Simulation summary

Q: What does RPBE give for Ga substituting for Al at the Σ7 (321)[-111] symmetric tilt grain boundary in fcc Al (one Ga atom per 0.30 nm² of boundary, pulled along its normal at 0 K with the lateral lattice held, 52-site bicrystal 4.9 Å across at its narrowest with boundaries 14 Å apart) (remark: not checked against measurements; a rearranged structure's, as its atoms slid first; usually a few % past an instability)?
A: The peak normal stress σ_max in an ab initio tensile test is 7.3 GPa.

Q: What does DFT-r2SCAN give for an ordered alloy with P on 1 of 16 Mo sites in Mo in Im-3m (neutral Mo15P cell of symmetry Pm-3m, in tension along [100], other stresses relaxed) (remark: not checked against measurements; earlier instabilities weren't tested)?
A: The ideal tensile strength (first maximum of the true stress) is 24.9 GPa, the critical engineering strain ε_c at peak tensile stress is 12.5 % and the relative change in theoretical tensile strength σ_th vs. the pure host is -20.9 %.

Q: What does RPBE give for zirconia in P2_1/c, no. 14 (baddeleyite structure, axes a < b < c, β = 99°, in tension along [100], other stresses relaxed) (remark: the same calculation in r2SCAN missed its lab check; the functionals may not fail in the same way; the crystal gives way abruptly)?
A: The ideal tensile strength (first maximum of the true stress) is 12.0 GPa.

Task: estimate the DFT-r2SCAN result for platinum dialuminide in Fm-3m, no. 225 (fluorite-type structure, under a constant hydrostatic tension of 2 GPa, in tension along [100], other stresses relaxed, stress and strain counted from the hydrostatic state) (remark: not checked against measurements; in r2SCAN an instability sets in before the peak).
Answer: ideal tensile strength (first maximum of the true stress) 36.7 GPa and critical engineering strain ε_c at peak tensile stress 52.5 %

Q: What does RPBE give for ruthenium monosilicide in Pm-3m, no. 221 (in tension along [211], other stresses relaxed) (remark: the same calculation in r2SCAN missed its lab check; in r2SCAN an instability sets in before the peak)?
A: The ideal tensile strength (first maximum of the true stress) is 19.8 GPa.

Q: What does RPBE give for ruthenium in Fm-3m, no. 225 (under a constant hydrostatic tension of 2 GPa, in tension along [100], other stresses relaxed, stress and strain counted from the hydrostatic state) (remark: not checked against measurements; in r2SCAN an instability sets in before the peak)?
A: The ideal tensile strength (first maximum of the true stress) is 42.7 GPa and the critical engineering strain ε_c at peak tensile stress is 22.5 %.

Q: What does RPBE give for the substitutionally Ag-doped Σ5 (210)[001] symmetric tilt GB in fcc Cu (one Ag atom per 0.14 nm² of boundary, pulled along its normal at 0 K with the lateral lattice held, 30-site bicrystal 3.6 Å across at its narrowest with boundaries 12 Å apart) (remark: not checked against measurements; usually a few % past an instability)?
A: The peak normal stress σ_max in an ab initio tensile test is 11.3 GPa.

Task: estimate the RPBE result for zinc oxide in P6_3mc, no. 186 (wurtzite structure, under a constant hydrostatic pressure of 8 GPa, in tension along [2-1-10], other stresses relaxed, stress and strain counted from the hydrostatic state) (remark: not checked against measurements).
Answer: ideal tensile strength (first maximum of the true stress) 12.4 GPa and critical engineering strain ε_c at peak tensile stress 16.2 %

Task: estimate the DFT-r2SCAN result for GaSb in F-43m (under a constant hydrostatic pressure of 8 GPa, in tension along [111], other stresses relaxed, stress and strain counted from the hydrostatic state) (remark: not checked against measurements).
Answer: ideal tensile strength (first maximum of the true stress) 17.3 GPa and critical engineering strain ε_c at peak tensile stress 20 %